DFT results

Crystal	Symmetry	Theory	Remark	Result
Nb$_{2}$Mo$_{3}$	R$\bar{3}$m	HSE03	-	calculated energy gap 0.00 eV
Ba2ZrS2Te2	I4/mmm	SevenNet-0 (machine-learned potential)	without LO-TO splitting	highest phonon wavenumber at q = 0 (without LO–TO splitting) 244 cm-1